Within DFT (PBEsol), Mn2LaSr2O7 (#107) (ferromagnetically ordered) is found to have a ΔE_f of -2.66 eV atom⁻¹.
NiRhSi3Ge (#11) was studied in r2SCAN meta-GGA, where its mean atomic volume equals 14.5 Å^3/atom.